Calculated properties

1. SnGeSTe (Pm, no. 6), +3% uniaxial strain along [010]: rev-vdW-DF2 CBM effective mass 0.23 m_0
2. C38H52N2O2 (P-1): r²SCAN+D4 CBM effective mass 2.05 m_0
3. BaSr2MgP2O (I4mm): r²SCAN CBM effective mass 0.36 m_0
4. RbCl (R3m): LDA CBM effective mass 0.42 m_0; vs observed: RbCl (Fm-3m): electron mass 1.03 m_e (polaron mass, cyclotron resonance)
5. CH8N4O4S (P-1, no. 2), at 1 GPa: optB88-vdW (remark: doubtful) CBM effective mass 5.39 m_0
6. Cs2AuH5 (I4mm, no. 107), -3% biaxial strain in the (001) plane: optB88-vdW CBM effective mass 0.65 m_0
7. HfO3 (Cmcm, no. 63), +0.5% biaxial strain in the (010) plane: r²SCAN+D3(BJ) CBM effective mass 0.97 m_0
8. ScGeSbS4 (R3m): SCAN CBM effective mass 0.96 m_0